Calculated properties

Cs2AuBi in Cmcm, (110) surface by r2SCAN meta-GGA → γ_surf 0.24 J/m^2
(116)-oriented tetragonal K2MgMn2P2F2 surface in No. 139 by r2SCAN meta-GGA (remark: perhaps lowered by a distortion) → γ_surf 0.68 J/m^2
(30-31)-oriented hexagonal Th3Fe14Be surface in No. 189 by r2SCAN meta-GGA → γ_surf 1.93 J/m^2
Fr4MnCl6 in R-3c, (12-32) surface, no spin by r²SCAN+U+rVV10 → γ_surf 0.26 J/m^2
Na2BaSnTe4 in I-42m, (110) surface by r²SCAN+rVV10 → γ_surf 0.34 J/m^2
(100)-oriented tetragonal V6ZnIn surface in No. 123 by r2SCAN meta-GGA → γ_surf 2.01 J/m^2
(010)-oriented orthorhombic SiI2F2 surface in No. 42 by r2SCAN meta-GGA → γ_surf 0.02 J/m^2
(10-11)-oriented rhombohedral LiCrO3 surface in No. 161 by r2SCAN meta-GGA → γ_surf 0.25 J/m^2
(20-21)-oriented trigonal ZrMn2Ir3 surface in No. 164 by r2SCAN meta-GGA → γ_surf 2.10 J/m^2
(11-20)-oriented rhombohedral CeBi3Ir4O14 surface in No. 166 by r2SCAN meta-GGA → γ_surf 1.33 J/m^2
(103)-oriented tetragonal Zr2SnO2 surface in No. 139 by r2SCAN meta-GGA → γ_surf 1.04 J/m^2
(110)-oriented cubic Na7LiCa8As8 surface in No. 216 by r2SCAN meta-GGA → γ_surf 0.58 J/m^2
(110)-oriented cubic Hf3Mn3C surface in No. 227 by r2SCAN meta-GGA → γ_surf 2.33 J/m^2
CuMg2GaS4 in I-4, (101) surface by r2SCAN meta-GGA → γ_surf 0.76 J/m^2
(2-1-13)-oriented rhombohedral MnFeO3 surface in No. 146 by r2SCAN meta-GGA → γ_surf 1.27 J/m^2
(100)-oriented monoclinic RbB2F7 surface in No. 5 by r2SCAN meta-GGA → γ_surf 0.13 J/m^2
(001)-oriented tetragonal K2Na7Sb3 surface in No. 139 by r2SCAN meta-GGA → γ_surf 0.44 J/m^2
(011)-oriented orthorhombic Ni3Pt4 surface in No. 71 by r2SCAN meta-GGA → γ_surf 1.75 J/m^2
Ga3RhO6 in R3, (0001) surface by r²SCAN+rVV10 → γ_surf 1.42 J/m^2
MgZn3O4 in Cm, (10-1) surface by r2SCAN meta-GGA → γ_surf 1.22 J/m^2
(120)-oriented orthorhombic MgVSiO4 surface in No. 74 by r²SCAN+U → γ_surf 1.50 J/m^2
(11-20)-oriented rhombohedral Ag4TaSb3O12 surface in No. 160 by r2SCAN meta-GGA → γ_surf 1.19 J/m^2
(100)-oriented tetragonal KMn2AsTe surface in No. 107 by r²SCAN+rVV10 → γ_surf 0.85 J/m^2
(010)-oriented monoclinic Nd2NiPtO6 surface in No. 14 by r2SCAN meta-GGA → γ_surf 1.67 J/m^2